Within r²SCAN, orthorhombic Ti2Co3Ni3 (Pmmm) is found to have a states at the Fermi level per eV per atom of its element (Ti 3d) of 0.15, a states at the Fermi level per eV per atom of its element (Co 3d) of 0.48 and a states at the Fermi level per eV per atom of its element (Ni 3d) of 0.16.
Within r²SCAN + SOC, cubic Mn2IrSi (F-43m) is found to have a magnetic anisotropy constant of 17.3 MJ/m³ and a magnetic anisotropy energy of 2.9 meV per magnetic atom.
Within r²SCAN, orthorhombic Sr2CuAu2 (Immm) is found to have a permittivity at 633 nm (ε1) of -10 and a permittivity at 633 nm (ε2) of 7.9.
monoclinic NaZn3F7 (C2/c) was studied in HSE, where its calculated band gap equals 5.3 eV.